Calculated properties

r²SCAN run on La2Ir3PtGe4 (P-4m2), recoil-free γ-ray resonance absorption by iridium-193 finished: mean isomer shift δ with respect to metallic iridium = 0.21 mm/s
r²SCAN run on La2Ir4AuGe3 (P-4m2), recoil-free γ-ray resonance absorption by iridium-193 finished: mean isomer shift δ with respect to metallic iridium = 0.07 mm/s
r²SCAN run on Sr2Ir3Ga9 (C2/c), recoil-free γ-ray resonance absorption by iridium-193 finished: mean isomer shift δ with respect to metallic iridium = -0.21 mm/s
r²SCAN run on CaIr2Ge2 (P4/nmm), recoil-free γ-ray resonance absorption by iridium-193 finished: mean isomer shift δ with respect to metallic iridium = 0.22 mm/s
r²SCAN run on La2Ir4InSi3 (P-4m2), recoil-free γ-ray resonance absorption by iridium-193 finished: mean isomer shift δ with respect to metallic iridium = 0.51 mm/s
r²SCAN run on SrIr6SiAs3 (P-6m2), recoil-free γ-ray resonance absorption by iridium-193 finished: mean isomer shift δ with respect to metallic iridium = -1.31 mm/s
r²SCAN run on Mn2RhIr6 (C2/m), recoil-free γ-ray resonance absorption by iridium-193 finished: mean isomer shift δ with respect to metallic iridium = 0.42 mm/s
r²SCAN run on Y3Ir2Si2 (Cmcm), recoil-free γ-ray resonance absorption by iridium-193 finished: mean isomer shift δ with respect to metallic iridium = 1.18 mm/s
r²SCAN run on Sc6Ir5In (Immm), recoil-free γ-ray resonance absorption by iridium-193 finished: mean isomer shift δ with respect to metallic iridium = 1.24 mm/s
r²SCAN run on Ca2Ir4InSn3 (P-4m2), recoil-free γ-ray resonance absorption by iridium-193 finished: mean isomer shift δ with respect to metallic iridium = -0.20 mm/s
r²SCAN run on Ho4Ir7Ge6 (Im-3m), recoil-free γ-ray resonance absorption by iridium-193 finished: mean isomer shift δ with respect to metallic iridium = -0.19 mm/s
r²SCAN run on NiIr3Ga3 (Cmmm), recoil-free γ-ray resonance absorption by iridium-193 finished: mean isomer shift δ with respect to metallic iridium = -0.77 mm/s
r²SCAN run on Mg5TaIr6 (Immm), recoil-free γ-ray resonance absorption by iridium-193 finished: mean isomer shift δ with respect to metallic iridium = 0.07 mm/s
r²SCAN run on Ir6Zn5Ga (Immm), recoil-free γ-ray resonance absorption by iridium-193 finished: mean isomer shift δ with respect to metallic iridium = -1.20 mm/s
r²SCAN run on Mg2Ir12Si7 (P-6), 193Ir Mössbauer spectrum finished: mean isomer shift δ with respect to metallic iridium = -0.43 mm/s
r²SCAN run on Sc2Ir3Ga (P-3m1), recoil-free γ-ray resonance absorption by iridium-193 finished: mean isomer shift δ with respect to metallic iridium = 0.04 mm/s
r²SCAN run on Sc3CoIr2 (Cmmm), recoil-free γ-ray resonance absorption by iridium-193 finished: mean isomer shift δ with respect to metallic iridium = 1.39 mm/s
r²SCAN run on Ti2Ir2BiSb (Pm), recoil-free γ-ray resonance absorption by iridium-193 finished: mean isomer shift δ with respect to metallic iridium = 0.48 mm/s
r²SCAN run on La2Ir3AgSb4 (P-4m2), 193Ir Mössbauer spectrum finished: mean isomer shift δ with respect to metallic iridium = -0.43 mm/s
r²SCAN run on Sr2NiIr3Si4 (P-4m2), recoil-free γ-ray resonance absorption by iridium-193 finished: mean isomer shift δ with respect to metallic iridium = 1.16 mm/s
r²SCAN run on ordered IrSn0.75Ge0.25 (Pm), recoil-free γ-ray resonance absorption by iridium-193 finished: mean isomer shift δ with respect to metallic iridium = -0.40 mm/s
r²SCAN run on MgHf2FeIr2Al2 (P-4m2), 193Ir Mössbauer spectrum finished: mean isomer shift δ with respect to metallic iridium = 1.01 mm/s
r²SCAN run on CoIr3 (R-3m), 193Ir Mössbauer spectrum finished: mean isomer shift δ with respect to metallic iridium = 0.30 mm/s
r²SCAN run on Zr2Ir2BiAs (Pm), recoil-free γ-ray resonance absorption by iridium-193 finished: mean isomer shift δ with respect to metallic iridium = 0.28 mm/s